Simulation summary

## AlB3N2Sb2 [Cm, #8]
DFT (r2SCAN) results
calculated band-gap energy: 0.0 eV

## La2IrSn4 [Amm2], +3% biaxial strain in the (010) plane
WC results
calculated band-gap energy: 0.0 eV